DFT results

r²SCAN+rVV10 run on chromium molybdenum iodide (CrMoI6) in R3 finished: largest atomic magnetic moment = 3.13 μ_B, saturation magnetisation μ_0M_s = 0.25 T, FM stabilisation energy against the most favourable competing order = 3 meV per magnetic atom
r2SCAN meta-GGA run on sodium lanthanum ruthenium oxide (NaLaRu2O6) in R32 finished: largest atomic magnetic moment = 1.12 μ_B, saturation magnetisation μ_0M_s = 0.40 T, absolute DOS spin polarization at E_F = 100 %, FM stabilisation energy against the most favourable competing order = 55.3 meV per magnetic atom
r²SCAN+U run on LiV4OF7 in P4mm finished: largest atomic magnetic moment = 2.17 μ_B, saturation magnetisation μ_0M_s = 0.00 T, FM stabilisation energy against the most favourable competing order = -152 meV per magnetic atom
r2SCAN meta-GGA run on Sc2FeAlSi in Pmc21 finished: largest atomic magnetic moment = 2.16 μ_B, saturation magnetisation μ_0M_s = 0.18 T, absolute DOS spin polarization at E_F = 14 %, FM stabilisation energy against the most favourable competing order = 14 meV per magnetic atom
r2SCAN meta-GGA run on lithium chromium hydride (Li5Cr2H13) in C2/m finished: largest atomic magnetic moment = 1.53 μ_B, saturation magnetisation μ_0M_s = 0.00 T, FM stabilisation energy against the most favourable competing order = -2 meV per magnetic atom
r2SCAN meta-GGA run on magnesium iron arsenide (MgFe5As3) in P4/nmm (remark: the magnetic order is undecided) finished: largest atomic magnetic moment = 3.01 μ_B, saturation magnetisation μ_0M_s = 0.00 T, absolute DOS spin polarization at E_F = 0.0 %, FM stabilisation energy against the most favourable competing order = -3 meV per magnetic atom
r2SCAN meta-GGA run on vanadium telluride (V5Te4) in C2/m finished: largest atomic magnetic moment = 2.30 μ_B, saturation magnetisation μ_0M_s = 0.17 T, absolute DOS spin polarization at E_F = 44 %
r2SCAN meta-GGA run on FeScF6 in Fm-3m finished: largest atomic magnetic moment = 4.06 μ_B, saturation magnetisation μ_0M_s = 0.00 T, FM stabilisation energy against the most favourable competing order = -4 meV per magnetic atom
r²SCAN+rVV10 run on MnN4H8Cl2 (dichlorobis(hydrazine)manganese(II)) in C2/m finished: largest atomic magnetic moment = 4.26 μ_B, saturation magnetisation μ_0M_s = 0.00 T, FM stabilisation energy against the most favourable competing order = -1 meV per magnetic atom
GGA-PBE run on intermetallic MnZn3 in C222 finished: largest atomic magnetic moment = 3.49 μ_B, saturation magnetisation μ_0M_s = 0.00 T, absolute DOS spin polarization at E_F = 0.0 %, FM stabilisation energy against the most favourable competing order = -33 meV per magnetic atom [observed: MnZn3 (α): ordered moment = 2.5 μB (for Mn, neutron diffraction)]
r2SCAN meta-GGA run on potassium manganese oxide (KMn3O6) in P2/m finished: largest atomic magnetic moment = 3.18 μ_B, saturation magnetisation μ_0M_s = 0.00 T, FM stabilisation energy against the most favourable competing order = -12 meV per magnetic atom
r2SCAN meta-GGA run on thorium osmium iridium boride (Th3Os3Ir4B2) in R3m finished: largest atomic magnetic moment = 0.29 μ_B, saturation magnetisation μ_0M_s = 0.09 T, absolute DOS spin polarization at E_F = 9 %, FM stabilisation energy against the most favourable competing order = 4 meV per magnetic atom
r2SCAN meta-GGA run on Mn3SiN4 in P-43m (remark: the magnetic order is undecided) finished: largest atomic magnetic moment = 3.43 μ_B, saturation magnetisation μ_0M_s = 0.41 T, absolute DOS spin polarization at E_F = 100 %
GGA-PBE run on awaruite (FeNi3) finished: largest atomic magnetic moment = 2.91 μ_B, saturation magnetisation μ_0M_s = 1.27 T, absolute DOS spin polarization at E_F = 60 %, FM stabilisation energy against the most favourable competing order = 59 meV per magnetic atom [observed: ordered moment = 3.1 μB (single crystal, for Fe, 300 K, atomically ordered, neutron scattering), saturation magnetisation = 1.265 T (300 K)]
r2SCAN meta-GGA run on Co2O(PO4) in I4_1/amd finished: largest atomic magnetic moment = 2.68 μ_B, saturation magnetisation μ_0M_s = 0.00 T, absolute DOS spin polarization at E_F = 0.0 %, FM stabilisation energy against the most favourable competing order = -122 meV per magnetic atom
r²SCAN+U+rVV10 run on rubidium iron chloride (Rb4Fe3Cl12) in R-3m finished: largest atomic magnetic moment = 3.98 μ_B, saturation magnetisation μ_0M_s = 0.00 T, FM stabilisation energy against the most favourable competing order = -76 meV per magnetic atom
r²SCAN+rVV10 run on Ti4MnBi2 in I4/mcm finished: largest atomic magnetic moment = 2.27 μ_B, saturation magnetisation μ_0M_s = 0.08 T, absolute DOS spin polarization at E_F = 70 %, FM stabilisation energy against the most favourable competing order = 5 meV per magnetic atom
r²SCAN+U run on Ti7F27 in P1 (remark: the magnetic order is undecided) finished: largest atomic magnetic moment = 0.71 μ_B, saturation magnetisation μ_0M_s = 0.02 T, FM stabilisation energy against the most favourable competing order = 0.0 meV per magnetic atom
r2SCAN meta-GGA run on LiMn2NSe in P4/mmm finished: largest atomic magnetic moment = 3.67 μ_B, saturation magnetisation μ_0M_s = 0.00 T, FM stabilisation energy against the most favourable competing order = -370 meV per magnetic atom
r²SCAN+U run on manganese chromium oxide (MnCr2O6) in P-1 finished: largest atomic magnetic moment = 2.68 μ_B, saturation magnetisation μ_0M_s = 0.96 T, absolute DOS spin polarization at E_F = 100 %, FM stabilisation energy against the most favourable competing order = 10 meV per magnetic atom
r2SCAN meta-GGA run on cobalt germanide (Co7Ge) in P-6m2 finished: largest atomic magnetic moment = 1.94 μ_B, saturation magnetisation μ_0M_s = 1.57 T, absolute DOS spin polarization at E_F = 67 %, FM stabilisation energy against the most favourable competing order = 113.8 meV per magnetic atom
r²SCAN+U run on KV(SO4)2 in R-3 (remark: the magnetic order is undecided) finished: largest atomic magnetic moment = 1.58 μ_B, saturation magnetisation μ_0M_s = 0.15 T, FM stabilisation energy against the most favourable competing order = 0.0 meV per magnetic atom
r²SCAN+U run on bismuth chromium fluoride (BiCrF8) in C2/c (remark: the magnetic order is undecided) finished: largest atomic magnetic moment = 2.42 μ_B, saturation magnetisation μ_0M_s = 0.20 T, FM stabilisation energy against the most favourable competing order = 0.0 meV per magnetic atom
r²SCAN+U run on KCoPO4·H2O in Pc finished: largest atomic magnetic moment = 2.61 μ_B, saturation magnetisation μ_0M_s = 0.00 T, FM stabilisation energy against the most favourable competing order = -3 meV per magnetic atom